DFT results

With PBE0-D3(BJ)//ωB97X-D3(BJ), we obtain for gaseous GeCl3(OSiH3) (name: trichloro(siloxy)germane) (remark: not checked against measurements) a VIE of 11.09 eV, an electron affinity at the fixed neutral geometry of 0.44 eV, an AEA of 1.83 eV and a vertical detachment energy (VDE) of the anion of 3.58 eV.
With transition-state theory on optB88-vdW//r2SCAN+rVV10, we obtain for the reaction iPrOH → C3H7O* + H* (by C-H scission, on the surface's metal atoms; iPrOH = isopropanol) on clean TiN(100) surface (1.16 nm² cell, gas at 10 Pa) (remark: r2SCAN+rVV10 missed its lab check on sticking probabilities; assumes that the H is carried off; its electronic state is in doubt; with estimated vibrations) a log10 of the net rate per site in s⁻¹ at 150 °C, for this reaction in the absence of competing ones of -9.7, a log10 of the net rate per site in s⁻¹ at 250 °C, for this reaction in the absence of competing ones of -7.8, a log10 of the net rate per site in s⁻¹ at 350 °C, for this reaction in the absence of competing ones of -6.5 and a log10 of the net rate per site in s⁻¹ at 450 °C, for this reaction in the absence of competing ones of -5.5.
Calculations on MgCp2 adsorbed on Si(100)-(2×1), with one NH2 and one H on each dimer, and every NH2 on the same side of the row (coverage 0.85 per nm², intact) with r2SCAN+rVV10 (remark: partly dissociated, with a bond stretched by over 18%) yield a shortest interfacial Mg-N bond, adsorbate Mg to substrate N of 2.25 angstrom, a largest change in Mg-C bond length on adsorption of 1.167 angstrom and a largest change in d(C–C) from the free to the adsorbed molecule of -0.012 angstrom.
Calculations on an O atom (neighbours Ga at 1.90 Å (which has 5 O), Ga at 1.91 Å (5 O), In at 2.16 Å (6 O), In at 2.26 Å (6 O)) in amorphous InGaZnO4 (defect-free, quenched sample 8, 1 eV broadening, energy scale calibrated to ZnO's measured peak) with r2SCAN with half a core hole (remark: such values missed their lab check; a learned potential made the glass) yield an oxygen K-edge XAS onset (0.25 Mb cross-section threshold) of 532.32 eV, a center of gravity of the O K-edge absorption from 528 to 548 eV of 539.53 eV, an O K-edge XANES peak energy (peak 1 of 2) of 534.4 eV and a hν at the 2nd of 2 O K-edge absorption maxima of 540.9 eV.
Calculations on a free-standing (0001) film of 4 cation layers cut from wurtzite (P63mc) GaN (2×2 cell, with 3 × (OH⁻ added on the positive face and H⁺ added on the negative face) per 35 Å² cell) with r2SCAN+rVV10 (remark: not checked against measurements; sensitive to the arrangement of H) yield an E_vac(P+ face) − E_vac(P− face) of 0.69 eV.
Calculations on MoO2Cl2* → MoO2Cl* + Cl* on Mo(321) already carrying 10.8 × 10¹⁴ O adatoms/cm² (1.11 nm² cell) with harmonic transition-state theory on rev-vdW-DF2 (remark: this method missed its lab check on clean surfaces' barriers; the layer rearranges into a higher form than its reference, and a lower one may exist; an adsorbed state may be short-lived; may be too fast, as any rise to the separated fragments isn't counted; further bonds break past the saddle) yield a log10 of the rate constant of the forward reaction in s⁻¹ at 200 °C of 11.0, a log10 of the rate constant of the forward reaction in s⁻¹ at 300 °C of 11.3 and a log10 of the rate constant of the forward reaction in s⁻¹ at 400 °C of 11.6.
With HSE06 on r2SCAN geometries, we obtain for an O atom (bonded to 3 In and 1 Zn; 3.17 Å from the defect) at an O vacancy holding two H (charge +2; as one H on metal and a hydroxyl; the missing O was bonded to 3 In and 1 Zn; nearest metals In at 2.1 Å, In at 2.1 Å, In at 2.6 Å, Zn at 2.7 Å and In at 3.6 Å) in amorphous In-Ga-Zn oxide (In:Ga:Zn = 5:1:3) (remark: such values missed their lab check; a learned potential made the glass; includes a lasting rearrangement of the glass) a C_Q(¹⁷O) of 2.88 MHz.
With RPBE//rev-vdW-DF2, we obtain for the reaction SiCl* → Cl* + Si* on Si/Ti-terminated Ti5Si3(0001) (remark: the program warned about an electronic state; its magnetic state may differ from rev-vdW-DF2's; the barrier may be too low, as DFT didn't follow the whole path) a forward barrier Ea,fwd, referenced to the adsorbed reactant of 0.06 eV.